{"compound": "the reaction CH2NH* → CH2N* + H* on Ni/Si-terminated NiSi(010) (axes b < a < c)", "method": "harmonic transition-state theory on RPBE//rev-vdW-DF2", "log10 of the forward rate constant in s⁻¹ (200 °C)": -3.4, "log10 of the forward rate constant in s⁻¹ (300 °C)": -0.5, "log10 of the forward rate constant in s⁻¹ (400 °C)": 1.6, "log10 of the backward rate constant in s⁻¹ (300 °C, per site at unit coverages)": 3.3, "log10 of the reaction probability per collision from the gas (300 °C)": -4.2}
{"compound": "low-density a-InGaZnO4 (ρ = 5.24 g/cm³)", "system": "O atom (neighbours Zn at 1.95 Å (which has 4 O), Zn at 1.98 Å (4 O), In at 2.09 Å (5 O), In at 2.24 Å (6 O)), defect-free, melt-quenched sample 6", "method": "r²SCAN", "remark": "not checked against measurements; a learned potential made the glass", "initial-state O 1s binding-energy shift (relative to its element's mean in the defect-free film) [eV]": -0.07}
{"compound": "hydroxylated α-cristobalite SiO2(101) with 4.9 single silanols per nm²", "system": "reaction O-Hf(OiPr)3* + H2O → O-Hf(OH)(OiPr)2* + iPrOH (co-reactant's ligand exchange; following O-H* + Hf(OiPr)4 → O-Hf(OiPr)3* + iPrOH; the grafted Hf is bonded to one O and one OH of the surface), slab model with a 1.63 nm² lateral cell", "method": "transition-state theory on RPBE//r²SCAN+rVV10", "remark": "r2SCAN+rVV10 missed its lab check on barriers; the products lie above the transition state; the reference surface relaxed to a lower form", "log10 of the rate of crossing the barrier in s⁻¹ (from the gas at 1 Torr, per free site, 300 °C)": 0.1, "log10 of the rate of crossing the barrier in s⁻¹ (from the gas at 1 Torr, per free site, 400 °C)": 0.4, "log10 of the rate constant of crossing the barrier in s⁻¹ (from the adsorbed state, 100 °C)": 6.7, "log10 of the rate constant of crossing the barrier in s⁻¹ (from the adsorbed state, 200 °C)": 7.9, "log10 of the rate constant of crossing the barrier in s⁻¹ (from the adsorbed state, 300 °C)": 8.7, "log10 of the rate constant of crossing the barrier in s⁻¹ (from the adsorbed state, 400 °C)": 9.3}
{"compound": "cyclo[C(CH2CH3)(SiI2)CHCHCHCH] on Ru/Si-terminated CsCl-type RuSi(110)", "method": "optB88-vdW//rev-vdW-DF2", "remark": "the same calculation in rev-vdW-DF2 missed its lab check", "formation energy (against CH4(g), SiH4(g), HI(g) and H2(g)) [eV]": 3.05}
{"compound": "isomerization of the cyclic adsorbate cyclo[CCCH(O)CHCHCH]* to ring-opened CHCHCHCCCHO* on Rh(211)", "method": "r²SCAN+rVV10//rev-vdW-DF2", "remark": "the same calculation in rev-vdW-DF2 missed its lab check; the slab's lower magnetic state isn't used", "activation barrier from the adsorbed reactant [eV]": 0.97}
{"compound": "gaseous LuMe3⁺", "system": "doublet, cation of: trimethyllutetium", "method": "ωB97X-D3(BJ)", "zero-point energy [eV]": 2.709}
{"compound": "gas-phase reaction Zr(OMe)3(OSiMe3) → Zr(OMe)3 + OSiMe3", "method": "CCSD(T)//PBE0-D3(BJ)", "remark": "not checked against measurements", "bond dissociation enthalpy at 298 K [kJ/mol]": 555.5}
{"compound": "hafnium(IV) oxide", "space_group": "Pca2_1, no. 29", "system": "Hf-site Y (Y(Hf)), N↑ − N↓ equivalent to 1 μB at q = 0 and 0 μB at q = -1", "method": "r²SCAN", "remark": "the same atoms are lower as another defect; such energies were too low in their lab check", "vertical emission energy if radiative (electron capture at charge 0) [eV]": 3.97, "vertical photoionization energy (hole release from charge 0) [eV]": 0.97}